Relaxed structures from a DFT study of a Si vacancy near the interface of Si2N2O on Si(001)

They can include metastable forms and reference structures, such as a clean host or a free molecule. Learned potentials proposed many of the starting structures, and made any amorphous part.

A periodic cell (H8N50O25Si160, charge +2), relaxed in r2SCAN:
243
Lattice="11.5491 0 0 0 11.5491 0 -0.0578 0.2343 28.0609" pbc="T T T"
O 7.36 7.468 0.109
N 11.323 0.235 0.175
N 3.496 3.332 0.365
Si 9.488 3.914 0.708
Si 6.54 11.482 0.666
Si 1.379 0.335 0.889
Si 5.096 3.697 0.917
Si 5.896 7.625 0.862
Si 1.367 7.768 0.905
Si 9.699 0.1 0.98
Si 10.479 7.808 0.984
Si 2.071 4.026 1.136
Si 1.899 9.807 2.038
Si 5.813 1.806 2.103
Si 9.623 5.871 2.072
Si 5.963 9.64 2.096
Si 9.525 2.067 2.246
Si 5.592 5.705 2.186
Si 9.759 9.671 2.245
Si 1.676 2.089 2.411
Si 1.924 5.983 2.364
Si 7.651 5.808 3.437
Si 3.901 9.755 3.368
Si 3.811 1.909 3.477
Si 7.626 1.984 3.582
Si 11.473 5.77 3.586
Si 7.79 9.617 3.559
Si 0.093 9.746 3.607
Si 11.36 2.035 3.732
Si 3.832 5.921 3.683
Si 3.837 3.874 4.86
Si 7.674 3.934 4.888
Si 7.688 7.698 4.902
Si -0.011 7.758 4.905
Si 3.87 7.892 4.903
Si 3.834 11.588 4.876
Si 7.702 11.576 4.903
Si 11.516 0.071 5.005
Si 11.482 3.944 5.038
Si 5.762 0.055 6.244
Si 5.749 3.931 6.236
Si 1.931 0.063 6.282
Si 1.933 3.886 6.257
Si 9.548 3.926 6.323
Si 9.61 7.742 6.278
Si 1.929 7.776 6.254
Si 5.775 7.797 6.283
Si 9.582 11.59 6.324
Si 1.928 1.988 7.634
Si 5.768 2.005 7.592
Si 1.946 5.82 7.594
Si 5.741 5.837 7.62
Si 1.906 9.687 7.636
Si 5.768 9.717 7.647
Si 9.589 1.989 7.657
Si 9.596 5.831 7.673
Si 9.585 9.668 7.666
Si -0.006 1.991 8.986
Si 3.855 2.015 8.968
Si 7.66 2.003 9.001
Si 0.022 5.797 8.962
Si 3.83 5.816 8.993
Si 7.659 5.834 9.004
Si -0.011 9.671 8.997
Si 3.834 9.696 8.996
Si 7.666 9.699 9.03
Si 3.846 0.114 10.324
Si 0.007 7.711 10.305
Si 3.832 7.746 10.32
Si 7.658 7.754 10.344
Si 11.526 11.625 10.335
Si 7.695 0.105 10.372
Si -0.007 3.892 10.376
Si 3.825 3.896 10.382
Si 7.688 3.902 10.39
Si 9.623 7.718 11.625
Si 1.929 0.127 11.686
Si 1.92 7.749 11.673
Si 5.731 7.699 11.687
Si 5.738 11.618 11.719
Si 9.627 11.639 11.722
Si 1.918 3.914 11.796
Si 5.736 3.896 11.76
Si 9.627 3.896 11.759
Si 9.635 9.642 12.94
Si 1.896 9.724 12.94
Si 5.727 9.643 12.969
Si 1.752 1.98 13.129
Si 5.923 1.971 13.074
Si 5.759 5.809 13.116
Si 1.91 5.878 13.109
Si 9.581 5.86 13.059
Si 9.697 1.979 13.152
Si 7.685 9.522 14.204
Si 3.785 9.687 14.288
Si 0.002 9.826 14.277
Si 11.494 5.995 14.395
Si 3.845 5.806 14.486
Si 7.685 5.764 14.469
Si 7.76 1.926 14.556
Si 0.003 2.051 14.743
Si 7.683 11.346 15.589
Si 7.615 7.736 15.737
Si 3.768 7.812 15.739
Si -0.024 8.003 15.67
Si 7.82 3.89 15.914
Si 0.014 4.213 15.874
Si 11.438 11.488 15.941
Si 3.822 11.265 15.973
Si 3.81 4.221 16.215
Si 9.564 8.216 16.927
Si 5.901 10.671 16.927
Si 1.83 7.887 17.108
Si 5.663 8.15 17.071
Si 9.372 11.117 17.186
Si 5.902 3.663 17.25
Si 9.737 4.417 17.341
Si 1.792 11.113 17.292
Si 1.785 4.704 17.382
O 9.285 1.007 18.004
N 1.877 9.459 17.998
N 1.65 6.351 18.063
N 9.102 9.588 18.056
N 6.085 2.194 18.269
H 10.087 3.333 18.28
O 5.319 7.249 18.427
O 1.493 3.528 18.502
Si 9.768 6.584 18.495
N 1.922 0.676 18.607
N 6.321 4.691 18.636
Si 6.156 0.501 18.749
N 8.249 7.16 19.09
Si 1.725 2.224 19.432
Si 5.505 5.97 19.441
Si 8.857 1.459 19.498
Si 6.65 3.261 19.522
Si 8.29 8.852 19.494
N 4.85 11.215 19.603
Si 3.311 0.354 19.723
Si 1.097 6.581 19.728
N 10.999 7.051 19.682
Si 1.637 9.469 19.713
N 7.502 0.48 19.882
H 7.894 6.68 19.913
O 6.802 9.391 19.917
N 3.373 2.061 19.959
N 8.251 3.018 19.971
N 4.107 5.136 20.002
O 0.055 9.666 20.029
O 10.135 1.166 20.445
N 2.092 7.929 20.363
N 2.505 10.646 20.613
Si 4.119 3.413 20.676
Si 10.828 8.419 20.745
N 1.337 5.318 20.794
O 6.273 6.479 20.837
Si 5.506 10.012 20.757
N 0.809 2.493 20.943
O 5.712 3.117 20.852
N 9.207 8.794 20.958
Si 2.999 5.474 21.254
N 4.722 8.589 21.432
Si 7.493 0.341 21.604
Si 10.848 2.067 21.599
Si 8.439 3.273 21.693
O 10.051 3.499 21.787
Si 1.337 3.905 21.799
Si 3.074 8.136 21.828
N 3.055 3.879 21.883
N 6.023 11.14 21.988
H 7.696 4.449 22.124
Si 5.903 7.454 22.119
O -0.027 8.226 22.201
Si 2.417 10.789 22.292
N 8.713 10.983 22.347
N 8.04 1.777 22.493
N 3.049 6.585 22.526
Si 8.671 9.301 22.503
O 3.61 0.202 22.703
N 7.15 8.493 22.756
O 1.067 11.423 22.855
N 2.601 9.272 23.003
Si 5.127 0.332 23.219
N 10.751 1.428 23.223
Si 9.137 0.722 23.418
N 5.17 2.043 23.387
H 6.05 2.538 23.436
N 0.802 4.263 23.443
N 5.376 6.388 23.47
H 6.751 8.85 23.626
Si 11.094 8.088 23.763
Si 0.81 1.089 23.9
O 7.941 6.071 23.863
N 10.532 6.507 23.936
N 9.722 9.129 23.932
N 2.198 2.127 23.964
Si 3.772 5.976 24.001
Si 3.873 2.611 24.305
N 3.491 4.318 24.448
Si 11.313 5.109 24.425
Si 6.523 5.97 24.615
Si 1.887 3.68 24.674
Si 2.197 9.374 24.659
Si 9.205 5.952 24.819
N 5.392 11.354 24.814
N 0.877 8.233 24.858
N 8.514 11.571 24.912
N 9.866 4.359 25.013
H 1.796 10.715 24.963
H 5.207 10.406 25.117
O 6.546 4.467 25.223
Si 9.196 10.039 25.296
N 3.205 6.791 25.414
O 0.563 0.721 25.463
O 6.428 7.11 25.784
O 3.458 9.304 25.753
N 0.664 5.542 25.877
Si 1.508 6.992 25.878
N 4.123 2.077 25.974
Si 5.408 0.969 26.071
O 8.066 9.199 26.127
N 6.852 1.952 26.151
O 8.916 6.692 26.24
N 9.786 1.744 26.33
N 1.626 3.244 26.341
O 10.404 10.497 26.297
Si 8.25 0.986 26.368
Si 9.755 3.44 26.44
Si 10.97 0.484 26.545
Si 6.867 3.623 26.595
Si 7.696 7.706 26.606
Si 3.553 7.946 26.655
Si 2.936 2.434 27.143
Si 0.789 4.428 27.255
N 8.361 3.887 27.363
N 1.99 7.673 27.398
O 5.442 11.649 27.461
O 5.774 4.237 27.578
H 10.022 8.181 27.633
N 10.781 3.987 27.695
O 4.714 8.019 27.743
O 2.406 1.014 27.793
N 8.139 0.288 28.011

A periodic cell (H8N50O25Si160), relaxed in r2SCAN:
243
Lattice="11.5491 0 0 0 11.5491 0 -0.0578 0.2343 28.0609" pbc="T T T"
O 7.357 7.467 0.109
N 11.325 0.232 0.174
N 3.5 3.331 0.362
Si 9.491 3.911 0.72
Si 6.536 11.482 0.675
Si 1.381 0.332 0.894
Si 5.1 3.698 0.922
Si 5.893 7.625 0.87
Si 1.366 7.766 0.913
Si 9.699 0.097 0.987
Si 10.48 7.804 0.99
Si 2.074 4.021 1.142
Si 1.901 9.807 2.036
Si 5.816 1.808 2.103
Si 9.624 5.868 2.076
Si 5.963 9.641 2.096
Si 9.526 2.062 2.249
Si 5.586 5.704 2.187
Si 9.758 9.671 2.247
Si 1.673 2.084 2.412
Si 1.925 5.978 2.366
Si 7.647 5.808 3.441
Si 3.901 9.754 3.374
Si 3.81 1.914 3.482
Si 7.626 1.986 3.588
Si 11.476 5.769 3.592
Si 7.788 9.615 3.563
Si 0.095 9.745 3.609
Si 11.361 2.038 3.739
Si 3.829 5.924 3.69
Si 3.833 0.041 4.88
Si 3.838 3.876 4.866
Si 7.676 3.934 4.892
Si 7.684 7.699 4.9
Si -0.01 7.76 4.903
Si 3.871 7.893 4.909
Si 7.702 11.577 4.904
Si 11.515 0.071 5.006
Si 11.48 3.943 5.044
Si 5.763 0.056 6.25
Si 5.749 3.934 6.244
Si 1.929 0.065 6.287
Si 1.932 3.89 6.265
Si 9.546 3.932 6.331
Si 9.609 7.744 6.275
Si 1.927 7.78 6.26
Si 5.776 7.798 6.29
Si 9.581 11.59 6.327
Si 1.928 1.99 7.642
Si 5.77 2.005 7.601
Si 1.944 5.825 7.601
Si 5.744 5.84 7.629
Si 1.903 9.689 7.644
Si 9.587 1.99 7.658
Si 9.591 5.843 7.673
Si 5.772 9.716 7.654
Si 9.585 9.662 7.665
Si -0.013 1.996 8.988
Si 3.855 2.017 8.98
Si 7.665 1.999 9.008
Si 0.012 5.807 8.964
Si 3.829 5.819 8.999
Si 7.661 5.831 9.017
Si -0.017 9.682 9.006
Si 3.836 9.701 9.003
Si 7.674 9.702 9.037
Si 3.849 0.111 10.339
Si 0.011 7.721 10.315
Si 3.832 7.749 10.327
Si -0.011 11.634 10.349
Si 7.691 0.099 10.382
Si -0.009 3.905 10.373
Si 3.825 3.906 10.392
Si 7.676 3.898 10.401
Si 7.653 7.754 10.356
Si 9.623 7.722 11.635
Si 9.63 0.1 11.728
Si 1.931 0.164 11.702
Si 5.727 7.702 11.706
Si 1.924 7.768 11.689
Si 5.75 11.635 11.728
Si 1.897 3.917 11.781
Si 5.736 3.867 11.773
Si 9.624 3.888 11.76
Si 9.637 9.649 12.948
Si 5.711 9.655 12.979
Si 1.918 9.753 12.952
Si 5.749 5.79 13.116
Si 1.917 5.878 13.103
Si 9.584 5.851 13.059
Si 1.902 2.021 13.173
Si 5.759 1.959 13.151
Si 9.687 1.979 13.18
Si 7.68 9.525 14.207
Si 3.79 9.716 14.331
Si 0.012 9.831 14.279
Si 11.5 5.992 14.394
Si 7.715 1.918 14.527
Si 3.841 5.795 14.497
Si 7.683 5.758 14.465
Si 0.04 2.052 14.705
Si 7.669 11.349 15.597
Si 7.615 7.726 15.732
Si 3.778 7.808 15.727
Si -0.013 8.004 15.667
Si 7.81 3.873 15.903
Si 0.027 4.2 15.867
Si 11.461 11.5 15.94
Si 3.85 11.357 15.971
Si 3.787 4.169 16.199
Si 9.567 8.217 16.915
Si 5.886 10.643 16.93
Si 1.847 7.885 17.102
Si 5.669 8.143 17.067
Si 5.888 3.658 17.237
Si 9.38 11.119 17.169
Si 9.737 4.412 17.32
Si 1.833 11.11 17.273
Si 1.797 4.7 17.377
O 9.29 1.004 18.008
N 1.887 9.454 18.002
N 1.655 6.349 18.067
N 9.107 9.589 18.055
N 6.084 2.184 18.27
H 10.079 3.343 18.284
O 5.323 7.249 18.438
O 1.494 3.531 18.515
Si 9.769 6.582 18.478
N 1.926 0.67 18.613
N 6.314 4.682 18.637
Si 6.159 0.486 18.735
N 8.254 7.159 19.092
Si 1.728 2.218 19.426
Si 5.506 5.966 19.435
Si 8.855 1.453 19.493
Si 6.644 3.252 19.515
Si 8.294 8.852 19.483
N 4.853 11.215 19.613
Si 3.313 0.351 19.719
Si 1.097 6.578 19.718
N 10.999 7.048 19.68
Si 1.641 9.466 19.706
N 7.503 0.474 19.884
H 7.906 6.679 19.918
O 6.809 9.385 19.936
N 3.372 2.057 19.971
N 8.245 3.011 19.974
N 4.108 5.135 20.01
O 0.062 9.667 20.043
N 2.092 7.926 20.368
O 10.128 1.165 20.453
N 2.511 10.64 20.617
Si 4.118 3.413 20.675
Si 10.83 8.414 20.74
N 1.335 5.321 20.799
O 6.272 6.472 20.841
Si 5.507 10.011 20.755
N 0.807 2.491 20.947
O 5.71 3.114 20.854
N 9.211 8.795 20.955
Si 2.997 5.475 21.254
N 4.723 8.589 21.44
Si 7.492 0.337 21.601
Si 10.847 2.068 21.599
Si 8.433 3.267 21.689
O 10.044 3.496 21.793
Si 1.336 3.905 21.795
Si 3.072 8.134 21.825
N 3.054 3.879 21.886
N 6.024 11.135 21.995
H 7.691 4.441 22.127
Si 5.904 7.451 22.115
O -0.031 8.216 22.202
Si 2.417 10.784 22.292
N 8.711 10.981 22.351
N 8.035 1.774 22.498
N 3.049 6.584 22.53
Si 8.673 9.297 22.497
O 3.608 0.191 22.724
N 7.157 8.482 22.76
O 1.067 11.421 22.857
N 2.596 9.267 23.004
Si 5.129 0.326 23.223
N 10.749 1.426 23.224
Si 9.133 0.72 23.419
N 5.168 2.038 23.39
H 6.047 2.536 23.427
N 0.802 4.261 23.445
N 5.377 6.386 23.472
H 6.767 8.822 23.64
Si 11.093 8.082 23.761
Si 0.808 1.087 23.9
O 7.942 6.064 23.866
N 10.53 6.502 23.941
N 9.722 9.126 23.931
N 2.196 2.124 23.967
Si 3.771 5.974 24.001
Si 3.871 2.607 24.307
Si 11.313 5.105 24.43
N 3.492 4.315 24.451
Si 6.523 5.966 24.616
Si 1.886 3.677 24.676
Si 2.193 9.368 24.659
Si 9.205 5.945 24.824
N 5.397 11.353 24.819
N 0.875 8.225 24.859
N 8.512 11.569 24.914
N 9.867 4.355 25.018
H 1.784 10.705 24.968
H 5.213 10.406 25.123
O 6.548 4.464 25.225
Si 9.196 10.037 25.294
N 3.205 6.788 25.416
O 0.561 0.718 25.462
O 6.431 7.107 25.783
O 3.455 9.301 25.752
N 0.664 5.538 25.881
Si 1.508 6.987 25.883
N 4.122 2.074 25.975
Si 5.409 0.969 26.075
O 8.067 9.194 26.123
N 6.853 1.952 26.151
O 8.915 6.687 26.243
N 9.785 1.741 26.329
N 1.626 3.242 26.343
O 10.406 10.493 26.293
Si 8.249 0.982 26.375
Si 9.755 3.436 26.447
Si 10.97 0.481 26.55
Si 6.868 3.621 26.601
Si 7.696 7.703 26.61
Si 3.55 7.945 26.658
Si 2.937 2.433 27.149
Si 0.791 4.423 27.263
N 8.362 3.885 27.367
N 1.989 7.672 27.399
O 5.441 11.649 27.462
O 5.774 4.24 27.577
H 10.025 8.179 27.637
N 10.782 3.984 27.697
O 4.717 8.021 27.738
O 2.404 1.011 27.79
N 8.137 0.286 28.009

A periodic cell (H8N50O25Si160, charge -4), relaxed in r2SCAN:
243
Lattice="11.5491 0 0 0 11.5491 0 -0.0578 0.2343 28.0609" pbc="T T T"
O 7.35 7.484 0.095
N 11.324 0.231 0.159
N 3.494 3.322 0.331
Si 9.489 3.914 0.733
Si 6.545 11.489 0.69
Si 1.379 0.328 0.895
Si 5.087 3.683 0.936
Si 5.889 7.628 0.878
Si 1.36 7.762 0.913
Si 9.697 0.099 0.99
Si 10.486 7.801 0.999
Si 2.083 4.016 1.141
Si 1.898 9.806 2.037
Si 5.811 1.802 2.11
Si 9.633 5.864 2.078
Si 5.953 9.649 2.094
Si 9.532 2.065 2.249
Si 5.598 5.697 2.183
Si 9.751 9.674 2.25
Si 1.676 2.082 2.41
Si 1.924 5.977 2.363
Si 7.651 5.82 3.437
Si 3.899 9.755 3.378
Si 3.809 1.926 3.491
Si 7.628 1.992 3.588
Si 11.478 5.785 3.598
Si 7.782 9.626 3.564
Si 0.09 9.749 3.617
Si 11.365 2.038 3.739
Si 3.834 5.931 3.689
Si 3.832 0.044 4.891
Si 3.836 3.885 4.881
Si 7.68 3.946 4.9
Si 7.689 7.707 4.913
Si -0.01 7.768 4.927
Si 3.874 7.898 4.927
Si 7.7 11.585 4.915
Si 11.514 0.076 5.022
Si 11.482 3.949 5.047
Si 1.93 0.071 6.307
Si 5.762 0.063 6.267
Si 1.929 3.9 6.284
Si 5.753 3.943 6.258
Si 9.552 3.942 6.348
Si 1.927 7.789 6.28
Si 5.783 7.804 6.307
Si 9.61 7.758 6.296
Si 9.578 11.597 6.346
Si 5.765 2.012 7.618
Si 1.938 5.836 7.623
Si 5.751 5.849 7.646
Si 1.929 1.999 7.663
Si 9.59 1.998 7.682
Si 9.594 5.858 7.69
Si 1.905 9.697 7.668
Si 5.773 9.721 7.671
Si 9.588 9.67 7.686
Si -0.009 2.003 9.018
Si 3.855 2.025 9.008
Si 7.664 2.006 9.031
Si 0.008 5.818 8.996
Si 3.831 5.823 9.018
Si 7.664 5.827 9.043
Si -0.013 9.707 9.043
Si 3.84 9.713 9.026
Si 7.676 9.71 9.059
Si 0.022 7.737 10.348
Si 3.834 7.756 10.348
Si 0.03 0.101 10.405
Si 3.853 0.114 10.369
Si 7.679 0.102 10.411
Si 0.009 3.916 10.407
Si 3.824 3.917 10.42
Si 7.655 3.9 10.443
Si 7.642 7.757 10.383
Si 9.635 0.121 11.742
Si 5.716 7.697 11.747
Si 9.621 7.726 11.655
Si 1.937 7.793 11.73
Si 5.751 0.128 11.766
Si 1.966 0.254 11.768
Si 5.726 3.804 11.816
Si 1.904 3.886 11.821
Si 9.624 3.87 11.777
Si 5.683 9.675 12.997
Si 9.639 9.662 12.959
Si 1.966 9.801 12.973
Si 5.708 5.756 13.134
Si 9.583 5.843 13.068
Si 1.946 5.874 13.113
Si 9.682 1.976 13.236
Si 5.461 1.931 13.277
Si 2.235 2.084 13.335
Si 7.668 9.534 14.206
Si 0.035 9.845 14.273
Si 11.513 5.983 14.392
Si 3.801 9.783 14.425
Si 7.636 1.908 14.466
Si 7.666 5.74 14.46
Si 3.827 5.73 14.578
Si 0.113 2.062 14.652
Si 7.638 11.36 15.596
Si 7.602 7.718 15.718
Si 3.792 7.798 15.682
Si 0.007 8.006 15.655
Si 7.767 3.841 15.887
Si 0.05 4.183 15.858
Si 11.502 11.523 15.929
Si 3.893 11.649 15.864
Si 3.662 3.846 16.039
Si 9.571 8.217 16.882
Si 5.8 10.644 16.871
Si 1.887 7.877 17.081
Si 5.655 8.156 17.05
Si 9.391 11.121 17.123
Si 5.787 3.653 17.173
Si 1.939 11.112 17.196
Si 9.73 4.401 17.273
Si 1.871 4.677 17.326
O 9.299 1 17.992
N 1.925 9.447 17.988
N 9.116 9.589 18.042
N 1.686 6.342 18.055
N 6.063 2.172 18.252
H 10.066 3.365 18.279
Si 9.766 6.573 18.436
O 5.316 7.262 18.446
O 1.502 3.549 18.528
N 1.944 0.662 18.595
N 6.279 4.675 18.606
Si 6.149 0.469 18.674
N 8.261 7.155 19.083
Si 1.739 2.212 19.386
Si 5.495 5.961 19.401
Si 8.302 8.852 19.448
Si 8.84 1.451 19.459
Si 6.622 3.249 19.465
N 4.856 11.21 19.608
Si 3.316 0.348 19.69
Si 1.104 6.571 19.675
N 11.005 7.046 19.655
Si 1.657 9.466 19.67
N 7.494 0.466 19.86
H 7.915 6.675 19.907
N 3.368 2.051 19.984
N 8.224 3.006 19.95
N 4.101 5.141 20.012
O 6.821 9.375 19.954
O 0.081 9.669 20.043
O 10.105 1.171 20.444
N 2.094 7.924 20.36
N 2.523 10.637 20.609
Si 4.114 3.418 20.656
Si 10.842 8.407 20.708
Si 5.506 10.012 20.73
O 5.707 3.121 20.835
N 1.325 5.333 20.799
O 6.263 6.461 20.829
N 0.801 2.491 20.933
N 9.224 8.797 20.933
Si 2.986 5.478 21.243
N 4.724 8.593 21.44
Si 7.485 0.335 21.567
Si 10.837 2.077 21.572
Si 8.412 3.261 21.653
O 10.023 3.498 21.78
Si 1.332 3.906 21.768
Si 3.068 8.133 21.805
N 3.047 3.882 21.878
N 6.023 11.13 21.988
H 7.677 4.432 22.11
Si 5.906 7.449 22.089
O -0.035 8.202 22.187
Si 2.416 10.778 22.274
N 8.702 10.98 22.334
N 8.021 1.772 22.48
N 3.047 6.586 22.525
Si 8.678 9.295 22.465
N 7.171 8.462 22.748
O 1.067 11.417 22.847
O 3.604 11.714 22.763
N 2.584 9.26 22.991
Si 5.135 0.316 23.216
N 10.74 1.427 23.201
Si 9.122 0.723 23.393
N 5.163 2.029 23.38
H 6.034 2.54 23.37
N 0.797 4.262 23.435
N 5.377 6.385 23.464
H 6.795 8.785 23.64
Si 11.093 8.079 23.741
Si 0.797 1.088 23.876
O 7.943 6.051 23.864
N 10.527 6.502 23.939
N 9.726 9.129 23.91
N 2.19 2.121 23.953
Si 3.769 5.972 23.986
Si 3.865 2.6 24.29
N 3.49 4.311 24.442
Si 11.316 5.105 24.426
Si 6.52 5.969 24.608
Si 2.191 9.361 24.642
Si 1.881 3.673 24.66
Si 9.206 5.942 24.822
N 0.873 8.218 24.847
N 5.417 11.353 24.817
N 8.515 11.574 24.897
N 9.869 4.356 25.015
H 1.77 10.692 24.964
H 5.223 10.408 25.122
O 6.535 4.474 25.233
Si 9.199 10.044 25.27
O 0.552 0.719 25.44
N 3.207 6.784 25.409
O 3.458 9.296 25.734
O 6.436 7.12 25.766
N 0.662 5.54 25.879
Si 1.509 6.986 25.878
N 4.114 2.062 25.957
Si 5.414 0.972 26.071
N 6.856 1.958 26.133
O 8.072 9.197 26.1
O 8.912 6.691 26.235
N 9.787 1.745 26.312
N 1.616 3.238 26.324
O 10.409 10.495 26.27
Si 8.252 0.985 26.364
Si 9.754 3.438 26.447
Si 10.97 0.484 26.541
Si 6.867 3.622 26.604
Si 7.698 7.712 26.604
Si 3.55 7.943 26.652
Si 2.928 2.427 27.133
Si 0.792 4.419 27.263
N 8.363 3.887 27.357
N 1.991 7.677 27.39
O 5.452 11.665 27.462
O 5.768 4.217 27.584
H 10.015 8.193 27.65
N 10.779 3.986 27.692
O 4.722 8.018 27.724
O 2.389 1.005 27.768
N 8.143 0.289 27.99

A periodic cell (H8N50O25Si160, charge -3, net moment 1 μB), relaxed in r2SCAN:
243
Lattice="11.5491 0 0 0 11.5491 0 -0.0578 0.2343 28.0609" pbc="T T T"
O 7.352 7.481 0.097
N 11.325 0.232 0.162
N 3.498 3.33 0.346
Si 9.492 3.912 0.726
Si 6.537 11.488 0.678
Si 1.38 0.332 0.892
Si 5.095 3.693 0.928
Si 5.889 7.629 0.87
Si 1.364 7.765 0.912
Si 9.698 0.098 0.985
Si 10.481 7.803 0.996
Si 2.077 4.02 1.14
Si 1.898 9.808 2.039
Si 5.815 1.808 2.109
Si 9.628 5.865 2.08
Si 5.958 9.647 2.095
Si 5.59 5.704 2.186
Si 9.755 9.674 2.249
Si 9.529 2.062 2.251
Si 1.673 2.084 2.412
Si 1.924 5.977 2.365
Si 7.648 5.814 3.445
Si 3.899 9.756 3.381
Si 3.809 1.919 3.491
Si 7.628 1.99 3.593
Si 11.477 5.776 3.599
Si 7.785 9.621 3.566
Si 0.091 9.748 3.617
Si 11.362 2.039 3.744
Si 3.83 5.928 3.692
Si 3.832 0.043 4.892
Si 3.836 3.882 4.879
Si 7.678 3.94 4.903
Si 7.687 7.705 4.911
Si 11.536 7.764 4.92
Si 3.871 7.896 4.923
Si 7.701 11.581 4.915
Si 11.513 0.073 5.021
Si 11.479 3.946 5.053
Si 1.928 0.068 6.305
Si 5.762 0.059 6.266
Si 1.93 3.894 6.282
Si 5.751 3.937 6.259
Si 1.924 7.784 6.277
Si 5.78 7.801 6.304
Si 9.607 7.751 6.296
Si 9.579 11.593 6.347
Si 9.548 3.937 6.35
Si 5.766 2.007 7.619
Si 1.94 5.83 7.621
Si 5.746 5.844 7.646
Si 1.929 1.994 7.663
Si 9.587 1.994 7.683
Si 9.587 5.851 7.695
Si 1.901 9.692 7.665
Si 5.772 9.717 7.671
Si 9.586 9.666 7.69
Si -0.012 2 9.015
Si 3.854 2.019 9.007
Si 7.662 2 9.031
Si 0.007 5.813 8.99
Si 3.83 5.816 9.018
Si 7.656 5.82 9.048
Si -0.014 9.702 9.041
Si 3.836 9.707 9.023
Si 7.672 9.705 9.062
Si 0.02 7.731 10.343
Si 3.832 7.75 10.345
Si 0.026 0.099 10.4
Si 3.85 0.108 10.367
Si 7.678 0.099 10.413
Si 0.001 3.913 10.402
Si 3.821 3.911 10.421
Si 7.644 3.889 10.448
Si 7.641 7.751 10.382
Si 9.634 0.117 11.74
Si 5.715 7.686 11.744
Si 9.621 7.722 11.653
Si 1.935 7.791 11.726
Si 5.747 0.116 11.765
Si 1.961 0.253 11.767
Si 5.712 3.787 11.83
Si 1.894 3.891 11.812
Si 9.618 3.869 11.775
Si 5.687 9.662 12.992
Si 9.641 9.658 12.957
Si 1.962 9.799 12.969
Si 5.708 5.747 13.134
Si 9.581 5.84 13.068
Si 1.942 5.874 13.111
Si 9.679 1.974 13.229
Si 5.457 1.905 13.295
Si 2.22 2.089 13.32
Si 7.672 9.529 14.204
Si 0.034 9.844 14.274
Si 11.51 5.984 14.391
Si 3.803 9.773 14.409
Si 7.636 1.903 14.469
Si 7.666 5.736 14.46
Si 0.113 2.064 14.646
Si 3.825 5.728 14.57
Si 7.65 11.355 15.594
Si 7.605 7.715 15.717
Si 3.791 7.795 15.685
Si 0.006 8.006 15.655
Si 7.769 3.838 15.888
Si 0.051 4.184 15.857
Si 11.503 11.526 15.925
Si 3.912 11.62 15.867
Si 3.666 3.855 16.049
Si 9.571 8.217 16.884
Si 5.823 10.639 16.879
Si 5.658 8.151 17.049
Si 1.886 7.882 17.081
Si 9.397 11.121 17.128
Si 5.794 3.65 17.179
Si 1.933 11.122 17.199
Si 9.731 4.4 17.275
Si 1.864 4.681 17.333
O 9.3 1 17.993
N 1.929 9.457 17.983
N 9.118 9.589 18.041
N 1.686 6.346 18.054
N 6.066 2.173 18.252
H 10.069 3.361 18.276
Si 9.768 6.572 18.438
O 5.318 7.262 18.442
O 1.496 3.551 18.527
N 1.947 0.668 18.592
N 6.28 4.675 18.606
Si 6.154 0.472 18.68
N 8.262 7.157 19.081
Si 1.738 2.217 19.389
Si 5.498 5.962 19.402
Si 8.302 8.853 19.449
Si 8.844 1.453 19.462
Si 6.624 3.25 19.468
N 4.858 11.213 19.604
Si 3.319 0.353 19.691
Si 1.106 6.575 19.677
N 11.006 7.048 19.654
Si 1.659 9.471 19.669
N 7.498 0.468 19.862
H 7.915 6.676 19.904
O 6.821 9.377 19.948
N 3.369 2.056 19.982
N 8.227 3.008 19.951
N 4.103 5.143 20.012
O 0.081 9.67 20.035
O 10.109 1.172 20.446
N 2.095 7.929 20.357
N 2.522 10.642 20.607
Si 4.116 3.421 20.657
Si 10.843 8.411 20.707
Si 5.507 10.014 20.729
O 5.708 3.121 20.836
N 1.327 5.335 20.798
O 6.266 6.464 20.827
N 0.803 2.493 20.935
N 9.225 8.799 20.933
Si 2.989 5.481 21.244
N 4.725 8.595 21.437
Si 7.486 0.337 21.57
Si 10.839 2.079 21.574
Si 8.415 3.264 21.655
O 10.026 3.5 21.783
Si 1.333 3.909 21.768
Si 3.069 8.137 21.803
N 3.049 3.885 21.88
N 6.023 11.132 21.986
H 7.679 4.435 22.11
Si 5.907 7.451 22.087
O -0.033 8.207 22.186
Si 2.417 10.784 22.272
N 8.702 10.982 22.337
N 8.023 1.774 22.481
N 3.046 6.59 22.525
Si 8.678 9.297 22.465
N 7.17 8.467 22.745
O 1.067 11.42 22.848
O 3.603 11.723 22.756
N 2.587 9.266 22.99
Si 5.134 0.319 23.213
N 10.742 1.43 23.206
Si 9.124 0.726 23.394
N 5.167 2.031 23.385
H 6.038 2.543 23.368
N 0.799 4.264 23.437
N 5.377 6.388 23.463
H 6.786 8.802 23.63
Si 11.094 8.083 23.74
Si 0.799 1.091 23.878
O 7.944 6.058 23.864
N 10.529 6.504 23.939
N 9.725 9.13 23.912
N 2.193 2.123 23.958
Si 3.77 5.977 23.985
Si 3.868 2.606 24.29
N 3.492 4.315 24.444
Si 11.316 5.107 24.424
Si 6.521 5.971 24.606
Si 2.192 9.367 24.64
Si 1.884 3.676 24.66
Si 9.207 5.947 24.82
N 0.873 8.223 24.846
N 5.413 11.355 24.815
N 8.516 11.576 24.901
N 9.869 4.358 25.017
H 1.775 10.698 24.963
H 5.224 10.41 25.12
O 6.542 4.474 25.23
Si 9.199 10.044 25.271
O 0.553 0.722 25.444
N 3.205 6.785 25.411
O 3.456 9.299 25.736
O 6.433 7.117 25.771
N 0.657 5.546 25.881
Si 1.506 6.991 25.876
N 4.118 2.071 25.961
Si 5.412 0.975 26.066
N 6.856 1.959 26.141
O 8.071 9.199 26.105
O 8.913 6.692 26.237
N 9.785 1.746 26.323
N 1.623 3.246 26.329
O 10.406 10.496 26.277
Si 8.25 0.984 26.365
Si 9.755 3.44 26.446
Si 10.97 0.484 26.54
Si 6.869 3.625 26.6
Si 7.697 7.712 26.601
Si 3.548 7.946 26.65
Si 2.933 2.435 27.137
Si 0.792 4.425 27.259
N 8.364 3.889 27.362
N 1.988 7.679 27.391
O 5.444 11.662 27.458
O 5.774 4.231 27.58
H 10.02 8.186 27.644
N 10.782 3.985 27.694
O 4.716 8.022 27.728
O 2.395 1.014 27.776
N 8.137 0.288 27.997
